Simulation summary

DFT-PBE gives the (11-20) surface of InGa3As2Sb2 (space group P3m1) (6.4 Å film) an EA of 4.46 eV.

MS2 predicts that a (110)-oriented surface of Al<sub>2</sub>Cu (space group Pmmm) (thickness t = 8.7 Å) (remark: doubtful: it includes the strain energy of another functional's geometry) has a specific surface energy of 1.05 J/m^2.